Computed values

Q: What does PET-OMAD-S (machine-learned potential) give for a (10-10)-oriented surface of delta′-NbN (10.3 Å slab)?
A: The surface energy is 1.94 J m⁻².

Task: estimate the HSEsol result for neutral antisite Bi on the Se sublattice in a sheet of Bi2 Se1 Te2 (35-atom supercell).
Answer: ionization energy 5.51 eV

Task: estimate the PBEsol result for a (0 0 1)-oriented surface of Ge2 O6 Ti1 (C2, No. 5) (5.8 Å slab).
Answer: CBM depth below vacuum 4.91 eV

Q: What does PBEsol give for the (100) surface of LaNi2SnSi (I4mm) (4.3 Å film)?
A: The WF is 3.50 eV.

Q: What does PW91 give for a (0 0 1)-oriented surface of monoclinic HfO2 (P2_1/c, No. 14) (7.9 Å slab) (remark: doubtful: it includes the strain energy of another functional's geometry)?
A: The surface energy is 1.37 J m⁻².

Q: What does PBEsol give for a neutral Sb vacancy in Ag1 Bi1 K2 Sb2 (P-4m2, No. 115) (24-atom supercell)?
A: The average displacement of first-nearest-neighbor atoms away from the defect site is -0.088 Å and the largest host-atom relaxation distance is 0.668 Å.

Q: What does WC give for a (0001) surface slab of Ti (approx. thickness 9 Å, Ag instead of the outermost Ti)?
A: The DOS within ~0.2 eV of EF is 1.061 states/eV per atom.

Task: estimate the PBE result for the (010) surface of Pd3P (Pnma) (11.1 Å film).
Answer: WF 4.32 eV

Q: What does r²SCAN give for Cd3 Se1 Te2 (Imm2, No. 44)?
A: The length of lattice vector a is 4.544 Å, the b is 13.63 Å, the c is 6.399 Å, the D_calc is 5.627 g/cm3, the mean nearest-neighbour distance is 2.723 Å and the closest atom–atom distance is 2.663 Å.

Task: estimate the PBE result for a neutral Al-on-Hf antisite (next to 1 C and 1 N) in Hf6Al2CN (C2/m) (30-atom cell, from the pure elements) (remark: doubtful: it includes the strain energy of another functional's geometry).
Answer: defect formation enthalpy ΔHf 1.55 eV

Task: estimate the PBE+D3(BJ) result for a (11-20)-oriented surface of alpha-LiAlO2 (R-3m, No. 166) (7.1 Å slab) (remark: doubtful: it includes the strain energy of another functional's geometry).
Answer: surface energy 2.50 J m⁻²

Q: What does optB88-vdW give for a (1 0 0)-oriented surface of ordered Cd0.8Zn0.2S0.4Se0.6 (Imm2, No. 44) (4.2 Å slab)?
A: The CBM depth below vacuum is 3.76 eV.

Q: What does MACE-MPA-0 (machine-learned potential) give for O3 Y2 (R-3c, No. 167)?
A: The enthalpy of formation is -3.66 eV atom⁻¹.
When O3 Y2 (Ia-3) is measured, the formation enthalpy is -1905.3 kJ/mol (298 K).

Task: estimate the PBEsol result for a (1 0 1)-oriented surface of Cu1 O1 (P4_2/mmc, No. 131) (5.0 Å slab).
Answer: mean nearest-neighbour distance 1.837 Å, film thickness (nucleus to nucleus) 3.507 Å and closest atom–atom distance 1.814 Å

Q: What does PBE give for a (0 1 0)-oriented surface of As6 Ga5 In1 (Cm, No. 8) (12.4 Å slab)?
A: The ionization energy is 4.93 eV.

Task: estimate the PBEsol result for Cu1 Ni1 Ru1 (I4mm, No. 107).
Answer: DOS within ~0.2 eV of EF 1.272 states/eV per atom and avg. Fermi velocity vF 2.731 10⁵ m/s

Task: estimate the PBE result for substitutional Sb on the Mg site in rutile-type MgF2 (+1.5% (001) epitaxial strain, dopant fraction 1/8).
Answer: total spin magnetic moment of the cell 1 μ_B and largest local magnetic moment (spin contribution) 0.361 μ_B

Task: estimate the LDA result for a (1 1 0)-oriented surface of Co1 Ge1 Ni1 Si1 (Pmm2, No. 25) (4.4 Å slab).
Answer: WF 5.13 eV

Task: estimate the r²SCAN+rVV10 result for a (11-20)-oriented surface of C3 Ge1 Pb3 Sn1 (P3m1, No. 156) (5.9 Å slab).
Answer: DOS within ~0.2 eV of EF 0.342 states/eV per atom

Q: What does MS2 give for a (11-20)-oriented surface of Ge1 Mg1 N2 (P3m1, No. 156) (9.6 Å slab) (remark: doubtful: it includes the strain energy of another functional's geometry)?
A: The surface energy is 1.23 J m⁻².

Q: What does vdW-DF-cx give for Cl6 La1 Y1 (P-6, No. 174)?
A: The G_VRH is 20.97 GPa, the VRH-averaged elastic modulus E is 53.93 GPa, the frequency of the highest optical mode at Γ in the computed cell is 266.1 1/cm, the Poisson's ratio (Hill) is 0.286, the polycrystalline longitudinal elastic wave velocity vl is 4.338 km s⁻¹ and the S-wave velocity of the polycrystalline material is 2.374 km s⁻¹.

Task: estimate the LDA result for As1 K1 Mg1 O3 Zn3 (Amm2, No. 38) (remark: doubtful: it includes the strain energy of another functional's geometry).
Answer: enthalpy of formation -1.26 eV atom⁻¹

Q: What does PBE give for Ag1 Pd3 (I4/mmm, No. 139)?
A: The DOS within ~0.2 eV of EF is 1.240 states/eV per atom and the avg. Fermi velocity vF is 2.579 10⁵ m/s.

Q: What does PBE give for Ag3 Li4 Na1 Se4 (P-43m, No. 215)?
A: The volume per atom is 21.0 Å³/atom.

Q: What does PBE give for Al2 Co1 Rh1 (P4/mmm, No. 123)?
A: The length of lattice vector a is 2.940 Å and the c is 5.829 Å.

Q: What does rev-vdW-DF2 give for ordered Sn0.75Ge0.25Se (Cm, No. 8)?
A: The volume per atom is 27.1 Å³/atom.

Task: estimate the HSE06 result for Te substituting for Br in a sheet of NiBr2 (1 in 24).
Answer: calculated width of the largest electronic gap close to EF 1.396 eV, calculated energy of the lowest unoccupied state relative to the highest occupied state 0.830 eV, total spin magnetic moment of the cell 23 μ_B and largest local magnetic moment (spin contribution) 1.596 μ_B

Q: What does AM05 give for a neutral Ag vacancy (site 4 of 4) in Ag6 Sb1 Sn1 (Pmm2, No. 25) (32-atom supercell)?
A: The DOS within ~0.4 eV of EF is 0.284 states/eV per atom.

Q: What does LDA give for Ge2 S3 Sb6 Sn1 Te9 (Cm, No. 8) (remark: doubtful: it includes the strain energy of another functional's geometry)?
A: The energy of mixing ΔE_mix (reference states: GeSb2STe3 and SnSb2STe3, both in space group R3m) is 0.387 meV atom⁻¹.

Task: estimate the PBE result for a neutral Sb interstitial in InGaAsSb (R3m) (28-atom cell).
Answer: DOS within ~0.4 eV of EF 0.147 states/eV per atom

Q: What does PBEsol give for the (101) surface of Cu2Al3 (I4/mmm) (10.9 Å film)?
A: The mean nearest-neighbour distance is 2.532 Å, the film thickness (nucleus to nucleus) is 9.866 Å and the closest atom–atom distance is 2.441 Å.

Task: estimate the PBE result for a neutral Hf vacancy in C1 Hf1 N2 Ti2 (P3m1, No. 156) (pure-element reservoirs, 24-atom supercell).
Answer: defect formation enthalpy ΔHf 4.91 eV